When B-Gd co-doped wurtzite AlN with 8.33% B and 8.33% Gd on the cation sites (stress-free, one quasi-random Al40B4Gd4N48 cell, single domain) is calculated with PBEsol (remark: the same calculation in r2SCAN+rVV10 missed its lab check), the piezoelectric charge constant d33 is 8.5 pm/V, the piezoelectric charge constant d31 is -3.4 pm/V, the piezoelectric charge constant d15 is -3.7 pm/V and the effective d33,f of a film clamped by its substrate, along c is 5.89 pm/V. We ran HSE06 on Sr-Ge co-doped wurtzite AlN with 8.33% Sr and 8.33% Ge on the cation sites (stress-free, one quasi-random Al40Sr4Ge4N48 cell, single domain) (remark: the same calculation in r2SCAN+rVV10 missed its lab check) and found that its piezoelectric charge constant d33 is 5.5 pm/V, its piezoelectric charge constant d31 is -2.3 pm/V, its piezoelectric charge constant d15 is -4.0 pm/V and its effective d33,f of a film clamped by its substrate, along c is 4.00 pm/V. When wurtzite-type AlN with lutetium substituted on 41.7% of the cation sites (stress-free, one quasi-random Al28Lu20N48 cell, single domain) is calculated with HSE06 (remark: the same calculation in r2SCAN+rVV10 missed its lab check), the piezoelectric charge constant d33 is 24.8 pm/V, the piezoelectric charge constant d31 is -9.9 pm/V, the piezoelectric charge constant d15 is -3.3 pm/V and the effective d33,f of a film clamped by its substrate, along c is 11.84 pm/V. When wurtzite-type AlN substituted with zinc on 18.8% of the cation sites and compensating nitrogen vacancies on 6.25% of the nitrogen sites (stress-free, one quasi-random Al39Zn9N45 cell, single domain) is calculated with r2SCAN+rVV10 (remark: this method missed its lab check), the piezoelectric charge constant d33 is 6.3 pm/V, the piezoelectric charge constant d31 is -2.5 pm/V, the piezoelectric charge constant d15 is -3.2 pm/V and the effective d33,f of a film clamped by its substrate, along c is 4.61 pm/V. We ran r2SCAN on polar orthorhombic (Pca21) ZrO2 with Al on 3.12% of the cation sites, Y on 3.12% of the cation sites and compensating vacancies on 1.56% of the O sites (stress-free, one quasi-random Zr30AlYO63 cell, single domain, axis 1 the long one and 3 along the polarization as counted from fluorite) (remark: not checked against measurements) and found that its piezoelectric charge constant d33 is -2.0 pm/V, its piezoelectric charge constant d31 is -4.6 pm/V, its piezoelectric charge constant d32 is -2.5 pm/V, its piezoelectric charge constant d15 is -3.9 pm/V, its piezoelectric charge constant d24 is 10.5 pm/V and its effective d33,f of a film clamped by its substrate, along c is -3.93 pm/V. We ran r2SCAN+rVV10 on Cd-doped polar orthorhombic Hf₀.₅Zr₀.₅O₂ (Pca2₁) with Cd on 3.12% of cation sites and charge-compensating vacancies on 1.56% of O sites (stress-free, one quasi-random Zr16Hf15CdO63 cell, single domain, axis 1 the long one and 3 along the polarization as counted from fluorite) (remark: not checked against measurements) and found that its piezoelectric charge constant d33 is -2.0 pm/V, its piezoelectric charge constant d31 is -1.8 pm/V, its piezoelectric charge constant d32 is -2.8 pm/V, its piezoelectric charge constant d15 is -2.0 pm/V, its piezoelectric charge constant d24 is 7.5 pm/V and its effective d33,f of a film clamped by its substrate, along c is -3.51 pm/V. When polar orthorhombic (Pca21) Hf0.5Zr0.5O2 with Al on 3.12% of the cation sites, Y on 3.12% of the cation sites and compensating vacancies on 1.56% of the O sites (stress-free, one quasi-random Hf15Zr15AlYO63 cell, single domain, axis 1 the long one and 3 along the polarization as counted from fluorite) is calculated with r2SCAN (remark: not checked against measurements), the piezoelectric charge constant d33 is -1.8 pm/V, the piezoelectric charge constant d31 is -4.5 pm/V, the piezoelectric charge constant d32 is -2.0 pm/V, the piezoelectric charge constant d15 is -3.5 pm/V, the piezoelectric charge constant d24 is 9.3 pm/V and the effective d33,f of a film clamped by its substrate, along c is -3.56 pm/V. We ran PBEsol on wurtzite-type Al₀.₈₃Sc₀.₁₇N with lanthanum substituted on 16.7% of the cation sites (stress-free, one quasi-random Al32Sc8La8N48 cell, single domain) (remark: the same calculation in r2SCAN+rVV10 missed its lab check) and found that its piezoelectric charge constant d33 is 18.1 pm/V, its piezoelectric charge constant d31 is -7.4 pm/V, its piezoelectric charge constant d15 is -9.6 pm/V and its effective d33,f of a film clamped by its substrate, along c is 10.37 pm/V. We ran LDA on In-doped polar orthorhombic HfO₂ (Pca2₁) with In on 18.8% of cation sites and charge-compensating vacancies on 4.69% of O sites (stress-free, one quasi-random Hf26In6O61 cell, single domain, axis 1 the long one and 3 along the polarization as counted from fluorite) (remark: not checked against measurements; the polar phase is strongly distorted; functionals disagree widely) and found that its piezoelectric charge constant d33 is 1.5 pm/V and its effective d33,f of a film clamped by its substrate, along c is 2.24 pm/V. We ran PBEsol on wurtzite-type AlN with gallium substituted on 66.7% of the cation sites (stress-free, one quasi-random Ga32Al16N48 cell, single domain) (remark: the same calculation in r2SCAN+rVV10 missed its lab check) and found that its piezoelectric charge constant d33 is 3.4 pm/V, its piezoelectric charge constant d31 is -1.7 pm/V, its piezoelectric charge constant d15 is -3.4 pm/V and its effective d33,f of a film clamped by its substrate, along c is 2.52 pm/V. We ran PBEsol on wurtzite-type ZnO with magnesium substituted on 33.3% of the cation sites (stress-free, one quasi-random Zn32Mg16O48 cell, single domain) (remark: the same calculation in r2SCAN+rVV10 missed its lab check) and found that its piezoelectric charge constant d33 is 14.6 pm/V, its piezoelectric charge constant d31 is -6.8 pm/V, its piezoelectric charge constant d15 is -11.6 pm/V and its effective d33,f of a film clamped by its substrate, along c is 7.26 pm/V. We ran PBEsol on Pb-doped polar orthorhombic Hf₀.₅Zr₀.₅O₂ (Pca2₁) with Pb on 9.38% of cation sites and charge-compensating vacancies on 4.69% of O sites (stress-free, one quasi-random Zr15Hf14Pb3O61 cell, single domain, axis 1 the long one and 3 along the polarization as counted from fluorite) (remark: not checked against measurements) and found that its piezoelectric charge constant d33 is -3.1 pm/V, its piezoelectric charge constant d31 is -2.4 pm/V, its piezoelectric charge constant d32 is -6.5 pm/V, its piezoelectric charge constant d15 is -4.5 pm/V, its piezoelectric charge constant d24 is 8.7 pm/V and its effective d33,f of a film clamped by its substrate, along c is -5.67 pm/V. When polar orthorhombic (Pca21) ZrO2 with Tm on 18.8% of the cation sites and compensating vacancies on 4.69% of the O sites (stress-free, one quasi-random Zr26Tm6O61 cell, single domain, axis 1 the long one and 3 along the polarization as counted from fluorite) is calculated with PBEsol (remark: not checked against measurements; the polar phase is strongly distorted; functionals disagree widely), the piezoelectric charge constant d33 is 1.2 pm/V and the effective d33,f of a film clamped by its substrate, along c is 0.82 pm/V. We ran LDA on wurtzite BeO with Zn on 8.33% of the cation sites (stress-free, one quasi-random Be44Zn4O48 cell, single domain) (remark: not checked against measurements) and found that its piezoelectric charge constant d33 is 1.6 pm/V, its piezoelectric charge constant d31 is -0.8 pm/V, its piezoelectric charge constant d15 is -1.2 pm/V and its effective d33,f of a film clamped by its substrate, along c is 1.19 pm/V. We ran PBEsol on wurtzite GaN with Mg on 8.33% of the cation sites and Nb on 4.17% of the cation sites (stress-free, one quasi-random Ga42Mg4Nb2N48 cell, single domain) (remark: the same calculation in r2SCAN+rVV10 missed its lab check) and found that its piezoelectric charge constant d33 is 3.8 pm/V, its piezoelectric charge constant d31 is -1.8 pm/V, its piezoelectric charge constant d15 is -3.4 pm/V and its effective d33,f of a film clamped by its substrate, along c is 2.72 pm/V. When Be-doped polar orthorhombic HfO₂ (Pca2₁) with Be on 9.38% of cation sites and charge-compensating vacancies on 4.69% of O sites (stress-free, one quasi-random Hf29Be3O61 cell, single domain, axis 1 the long one and 3 along the polarization as counted from fluorite) is calculated with r2SCAN+rVV10 (remark: not checked against measurements; the polar phase is strongly distorted; a more distorted form of the stress-free polar phase is lower), the piezoelectric charge constant d33 is -1.1 pm/V, the piezoelectric charge constant d31 is -1.0 pm/V, the piezoelectric charge constant d32 is -1.8 pm/V, the piezoelectric charge constant d15 is 0.8 pm/V, the piezoelectric charge constant d24 is 9.3 pm/V and the effective d33,f of a film clamped by its substrate, along c is -1.98 pm/V.